We ran our DFT code (PBEsol) on Si: silicon with 1 Pd and 2 H added, and 1 Si removed, in charge state −1, structure c19fec and found that its energy change from the start is -1.17 eV.
We ran r2SCAN meta-GGA on Li2RuGe (space group F-43m) and found that its ρ is 6.07 g/cm³, its energy relative to competing phases is 56 meV/atom, its energy of cohesion is 3.60 eV/atom and its total DOS at the Fermi energy is 0.38 per eV per atom.
When the Cu Σ5(210) STGB with B–Mo co-segregation is calculated with DFT (PBE), the work of separation (WoS) is 2.93 J m-2, the energy change on solute segregation is -1.62 eV per solute, the segregation energy for the most loosely bound solute is -1.93 eV and the grain boundary expansion is 0.919 Å.
We ran DFT (PBEsol) on the AlInSb<sub>2</sub> model and found that its energy of formation from the binary constituents is 6.7 meV/atom.
We ran r2SCAN meta-GGA on Na2WO4 (space group Cmcm) and found that its total magnetic moment per atom is 0.00 Bohr magnetons per atom.
We ran r2SCAN with broken-symmetry determinants on the NV⁻ center in 3C-SiC with three side Ge atoms under (−2, −2, +2)% strain and found that its E<sub>S</sub> − E<sub>T</sub> is 0.23 eV.
We ran DFT (PBE) on PdBi (space group P63/mmc) and found that its total magnetic moment per atom is 0.00 Bohr magnetons per atom.
When orthorhombic WMo<sub>2</sub>S<sub>6</sub> (space group Cmcm) is calculated with r2SCAN+rVV10, the total magnetic moment per atom is 0.00 Bohr magnetons per atom.
When tetragonal NiIn<sub>2</sub> (space group P4/mmm) is calculated with r2SCAN meta-GGA, the ρ is 8.19 g/cm³, the energy of cohesion is 3.29 eV/atom and the total DOS at the Fermi energy is 0.46 per eV per atom.
When the (40-1) facet of monoclinic TlPb<sub>2</sub>Cl<sub>7</sub> (space group C2/m) is calculated with r2SCAN+rVV10 (remark: may be polar), the surface energy is 0.24 J m-2.
We ran HSE (33% exact exchange) defect energies in mass action on CuI with Li impurities at 10^19.5 cm⁻³, grown at 350 °C under conditions corresponding to 0.8 on a scale from anion-poor (0) to anion-rich (1) and found that its log₁₀(p/cm⁻³) is 20.27, its log₁₀(solubility/cm⁻³) is 20.74 and its dopant supersaturation is -0.153 eV.
When the (210) facet of cubic LaIrSi (space group P2<sub>1</sub>3) is calculated with r2SCAN meta-GGA, the surface energy is 1.44 J m-2.
We ran r2SCAN+rVV10 on trigonal MgICl (space group P-3m1) and found that its computed minimum vertical gap between the valence and conduction bands is 3.52 eV.
We ran r2SCAN meta-GGA on the (010) facet of orthorhombic Nb<sub>2</sub>O<sub>4</sub>BrCl (space group Pmn2<sub>1</sub>) and found that its IE (semilocal DFT) is 7.82 eV and its semilocal EA is 5.73 eV.
When rhombohedral Ba<sub>3</sub>La<sub>2</sub>Gd<sub>2</sub>O<sub>9</sub> (space group R3) (U: 5, valence: 3) is calculated with r2SCAN+U, with Gd³⁺ and U = 5 eV, the energy position of the topmost occupied 4f state from r²SCAN+U is -4.5 eV and the lowest-lying empty 4f level position calculated with r2SCAN + Hubbard U is 7.1 eV.
We ran r2SCAN meta-GGA on KPb3F7 (space group R3m) and found that its formation energy from the elements is -2.59 eV/atom.
When Ru: the Ru(0001) surface with 1 O and 2 H added, structure 8c3b46 is calculated with r2SCAN meta-GGA, the energy change from the start is -1.12 eV.
When trigonal RbAlMo<sub>2</sub>O<sub>8</sub> (rubidium aluminium molybdate) (space group P-3m1) is calculated with r2SCAN meta-GGA, the atomic volume is 16.7 Å³ per atom.
When Ti4MoC3N2 (space group R-3m) is calculated with r2SCAN meta-GGA, the formation energy from the elements is -1.20 eV/atom.
When Ca in 700 nm of Ga14In22N36, doped to 2.5e17 cm⁻³ is calculated with VASP (PBE+U), the defect level above the VBM is 0.4379 eV, the log10(τ<sub>SRH</sub>) is -9.17 s, the open-circuit photovoltage is 0.905 V, the photovoltaic efficiency is 6.29 % and the base-10 logarithm of the dark current density is -15.4 A/cm².
When cubic ordered AgI<sub>0.5</sub>Br<sub>0.5</sub> (space group Fd-3m) is calculated with r2SCAN+rVV10, the formation energy from the elements is -0.34 eV/atom.
We ran HSE (33% exact exchange) defect energies in mass action on GaAs with 35% AlAs, doped with 10^19 cm⁻³ Be, grown at 875 °C with anion share 0.6 and found that its dopant supersaturation is -0.354 eV.
When the (211) facet of cubic CuHg<sub>3</sub>Te<sub>4</sub> (space group P-43m) is calculated with DFT (PBE), the surface energy is 0.18 J m-2.
When SnS with Na impurities at 10^20 cm⁻³, grown at 700 °C under conditions corresponding to 1 on a scale from anion-poor (0) to anion-rich (1) is calculated with HSE (33% exact exchange) defect energies in mass action (remark: in holes, at the solubility limit), the log₁₀(doping limit/cm⁻³) is 20.23.
When GaAs doped to 10^17 cm⁻³ with beryllium, grown at 650 °C in 10^−1 bar of hydrogen with the anion chemical potential a fraction 0.4 of the way from the anion-poor to the anion-rich limit, and subsequently annealed at 550 °C is calculated with VASP (PBEsol with hybrid band edges), the log₁₀(p/cm⁻³) is 16.98 and the dopant supersaturation is -0.927 eV.
We ran r2SCAN meta-GGA on tetragonal TbCuAs<sub>2</sub> (space group P4/nmm) (remark: 4f moments left out) and found that its total magnetic moment per atom is 0.00 Bohr magnetons per atom.
When tetragonal yttrium dicarbide (space group I4/mmm) is calculated with DFT (PBE), the ρ is 4.48 g/cm³, the energy relative to competing phases is 63 meV/atom, the energy of cohesion is 6.85 eV/atom and the total DOS at the Fermi energy is 0.26 per eV per atom. When YC2 (I4/mmm) is measured, the density is 4.528 g/cm³ (CaC2 type) and the cohesive energy is 6.81 eV per atom (tetragonal, atomization energy from thermochemical data at 298 K).
We ran r2SCAN meta-GGA on rhombohedral Na<sub>3</sub>YH<sub>2</sub>O<sub>2</sub> (space group R-3m) and found that its total magnetic moment per atom is 0.00 Bohr magnetons per atom.
When MoS2: monolayer MoS2 with 1 Ni and 3 O added, structure 705dd3 is calculated with our DFT code (PBEsol), the energy change from the start is 0.34 eV.
We ran PET-MAD, by classical dynamics on Ca2ScNbO6 (space group R3) (element: O, temperature: 1200, vacancies: 2) and found that its activation energy of oxygen self-diffusion with 2% vacancies on the oxygen sublattice from molecular dynamics with a universal machine-learning interatomic potential is 0.50 eV.
When TlHfTeSe (space group P3m1) is calculated with r2SCAN meta-GGA, the total magnetic moment per atom is 0.00 Bohr magnetons per atom.
When orthorhombic LuRe<sub>2</sub>BC (space group Cmcm) (compare: mixture) is calculated with DFT (PBEsol), the volume calculated with the PBEsol functional is 12.86 Å³ per atom and the PBEsol formation enthalpy ΔH<sub>f</sub> at 0 K is -0.402 eV/atom.